HfSiO4 (F-43m, #216), uniaxially strained by -2.4% along [110] by DFT-r2SCAN => elastic strain energy 2.853 meV per atom, axial stress under uniaxial loading (tensile positive) -1.641 GPa
LaSO (Cmce, #64), under biaxial strain of -2.4% in the (010) plane by SCAN => elastic strain energy 12.98 meV per atom, mean biaxial stress (tension positive) -4.449 GPa
SnGe4Se5 (C2/m), -1% uniaxial strain along [100] by DFT-PBEsol => elastic strain energy 0.556 meV per atom, axial stress under uniaxial loading (tensile positive) -0.747 GPa
Co7Pt (Fm-3m), +3% biaxial strain in the (001) plane, other dimensions held by DFT-r2SCAN (remark: doubtful) => elastic strain energy 25.57 meV per atom
scheelite-type NaO4I, under biaxial strain of +1% in the (001) plane by DFT-PBEsol => elastic strain energy 0.286 meV per atom, mean biaxial stress (tension positive) 0.573 GPa
Si5C (P2/m, #10), (001) biaxial strain, ε_∥ = -2.25%, ε_⊥ = 0 by Tersoff (force field) => elastic strain energy 16.51 meV per atom, mean biaxial stress (tension positive) -7.605 GPa
h-BN, uniaxially strained by -1.2% along [1-100] by DFT (LDA) => elastic strain energy 3.493 meV per atom, axial stress under uniaxial loading (tensile positive) -10.51 GPa
BaGe4O9 (P321, #150), under biaxial strain of -0.8% in the (11-20) plane by DFT-r2SCAN => elastic strain energy 0.945 meV per atom, mean biaxial stress (tension positive) -1.438 GPa
SrRhNiBiSb (P4/nmm), +2.25% shear strain between [100] and [001] by DFT-r2SCAN (remark: doubtful) => elastic strain energy 1.074 meV per atom
Al4Co4NbTaTi2 (Cm, #8), under biaxial strain of -1.5% in the (001) plane by PET-OMat-S (machine-learned potential) => elastic strain energy 5.327 meV per atom, mean biaxial stress (tension positive) -4.011 GPa
Ga6N2P3As (P3m1, #156), applied [1-100]–[0001] shear of +3% by DFT-r2SCAN => elastic strain energy 2.522 meV per atom, σ_shear 1.509 GPa
L12 PtFe3 (Pm-3m, #221), uniaxially strained by +1.5% along [110] by DFT-r2SCAN (remark: doubtful) => elastic strain energy -11.74 meV per atom
L10 NiFe (P4/mmm), +0.75% uniaxial strain along [110] by MEAM (force field) => elastic strain energy 0.167 meV per atom, axial stress under uniaxial loading (tensile positive) 0.624 GPa
GaAl3Ag4Te8 (Cm, #8), uniaxially strained by -4.5% along [001] by SevenNet-l3i5 (machine-learned potential) => elastic strain energy 7.303 meV per atom, axial stress under uniaxial loading (tensile positive) -1.641 GPa
Al4Co4TaTi3 (Pmm2, #25), under biaxial strain of +0.5% in the (001) plane by EAM (force field) (remark: doubtful: it relaxed to a cell whose proportions differ from the given one's by over 8%) => elastic strain energy 0.222 meV per atom, mean biaxial stress (tension positive) 0.471 GPa
CoGe2 (C2/m, #12), under biaxial strain of +1% in the (001) plane by SevenNet-0 (machine-learned potential) => elastic strain energy 0.821 meV per atom, mean biaxial stress (tension positive) 0.909 GPa